Formula	Case	Method	Remark	Result
β-Si3N4(10-10) with 4.5 × 10¹⁴ NH2/cm² and 4.5 × 10¹⁴ NH/cm²	etch step (*N)3Si(NH2) + HF(g) → (*N)2SiF(NH2) + *NH (HF breaking the Si-N back bond, with a neighbouring group of the surface as the proton's relay), simulation cell of 1.32 nm²	r2SCAN+rVV10	not checked against measurements	E_ads of the reactant (negative if bound) -0.90 eV; energy of reaction (infinitely separated reactants to product) -0.49 eV; reaction energy at the most favourable site found (product relative to separated reactants) -0.85 eV
H-terminated Si(001)-(2×1)	reaction SiHCl3(g) + H* → SiHCl2* + HCl(g) (exchange with a surface group; the two bonds swap partners) at a surface Si atom, A = 2.36 nm² per surface cell	rev-vdW-DF2//r2SCAN+rVV10	not checked against measurements	reactant adsorption energy (negative if bound) -0.30 eV; reaction energy ΔE, separated reactants → separated products 0.50 eV; reaction energy from separated reactants to adsorbed products, before desorption 0.37 eV; desorption energy of the gaseous product 0.13 eV
H-covered Ge(110)	reaction SnCl2(g) + H* → SnHCl2* (insertion in a surface bond) at a surface Ge atom, 1.36 nm² cell	HSE06-D3(BJ)//r2SCAN+rVV10 with a ωB97M-V cluster correction	not checked against measurements	reactant adsorption energy (negative if bound) -0.69 eV; E_rxn (product vs. separated reactants) -0.74 eV
F-terminated β-Ga2O3(010) (11.6 F/nm²)	ligand transfer F* + AlCl2(CH3) → Cl* + AlFCl(CH3), which hands Cl to a top Ga atom (originally bonded to 3 F and 2 O), surface area of 1.37 nm² per cell	HSE06-D3(BJ)//r2SCAN+rVV10	not checked against measurements; the surface is metastable, as it has a lower form	reactant adsorption energy before reaction (negative means binding) -2.54 eV; overall reaction energy, separated reactants to separated products -0.70 eV; reaction energy from the separated reactants to the adsorbed products, before desorption -2.54 eV; product desorption energy 1.85 eV
Si0.5Ge0.5(100)-2×1 capped with one H per dimer atom	etch step (*Ge)Ge(OH)3 + H2O(g) → *GeH + Ge(OH)4(g) (H2O breaking the last Ge-Ge back bond; once the site has reacted with 2 H2O), surface area of 1.22 nm² per cell	RPBE//r2SCAN+rVV10	not checked against measurements; one random arrangement of the alloy	reactant adsorption energy before reaction (negative means binding) -0.18 eV; overall reaction energy, separated reactants to separated products -0.36 eV; reaction energy from the separated reactants to the adsorbed products, before desorption -0.08 eV; product desorption energy -0.29 eV
silanol-terminated SiO2(101) in the α-cristobalite structure, α_OH = 4.9 OH/nm² (single silanols only)	reaction O-Hf(OEt)3* + H2O → O-Hf(OH)(OEt)2* + EtOH (co-reactant's ligand exchange; following O-H* + Hf(OEt)4 → O-Hf(OEt)3* + EtOH; the grafted Hf is bonded to one O and one OH of the surface), A = 1.63 nm² per surface cell	RPBE//r2SCAN+rVV10	not checked against measurements	reactant adsorption energy (negative if bound) -0.40 eV; reaction energy ΔE, separated reactants → separated products -0.11 eV; E(separated products, best site found) − E(separated reactants) -0.19 eV; reaction energy from separated reactants to adsorbed products, before desorption -0.32 eV; desorption energy of the gaseous product 0.21 eV
fivefold site on the (01-12) surface of GaF3	ligand transfer F* + AlCl(CH3)2 → Cl* + AlF(CH3)2, which hands Cl to a top Ga atom (originally bonded to 5 F), surface area of 2.01 nm² per cell	HSE06-D3(BJ)//r2SCAN+rVV10	not checked against measurements	reactant adsorption energy before reaction (negative means binding) -2.20 eV
OH-terminated amorphous HfO2 (6.7 OH/nm²)	reaction O-HfCl3* + H2O → O-HfCl2(OH)* + HCl (co-reactant's ligand exchange; following O-H* + HfCl4 → O-HfCl3* + HCl; the grafted Hf is bonded to one O and one OH of the surface), A = 1.19 nm² per surface cell	HSE06-D3(BJ)//r2SCAN+rVV10	not checked against measurements; one patch of a glass that a learned potential made	reactant adsorption energy (negative if bound) -0.85 eV; reaction energy ΔE, separated reactants → separated products 0.47 eV; E(separated products, best site found) − E(separated reactants) 0.11 eV; reaction energy from separated reactants to adsorbed products, before desorption 0.00 eV; desorption energy of the gaseous product 0.48 eV
otherwise H-terminated 4H-SiC(000-1)	reaction SiHCl3(g) → SiCl3* + H* (dissociative adsorption) at two neighbouring top atoms (bare C and bare C), A = 0.98 nm² per surface cell	HSE06-D3(BJ)//r2SCAN+rVV10	not checked against measurements	reactant adsorption energy (negative if bound) -0.60 eV; E_rxn (product vs. separated reactants) -4.86 eV
clean Si0.25Ge0.75(001)-(2×1) surface of a layer commensurate with the silicon lattice (−3.0% in-plane strain)	reaction AsH3(g) → AsH2* + H* (dissociative adsorption) at the two atoms of one dimer (bare Si and bare Si), A = 2.36 nm² per surface cell	r2SCAN+rVV10	not checked against measurements; one random arrangement of the alloy	reactant adsorption energy (negative if bound) -0.93 eV; E_rxn (product vs. separated reactants) -2.43 eV
bare Rh(111)	reaction SiMe3(NMe2) → SiMe3* + NMe2* (dissociative adsorption), 0.99 nm² cell	r2SCAN+rVV10	not checked against measurements; r2SCAN+rVV10's magnetism here may be an artefact	reactant adsorption energy (negative if bound) -1.53 eV; E_rxn (product vs. separated reactants) -1.86 eV
hydroxylated wurtzite ZnO(0001), with 5.6 bridging OH per nm²	reaction O-ZnEt* + H2O → O-Zn(OH)* + C2H6 (co-reactant's ligand exchange; following O-H* + ZnEt2 → O-ZnEt* + C2H6; the grafted Zn is bonded to one O and one OH of the surface), 1.08 nm² cell	r2SCAN+rVV10	not checked against measurements; the polar slab has an unscreened field	reactant adsorption energy (negative if bound) -1.24 eV; reaction energy ΔE, separated reactants → separated products -1.00 eV; reaction energy from separated reactants to adsorbed products, before desorption -1.38 eV; desorption energy of the gaseous product 0.38 eV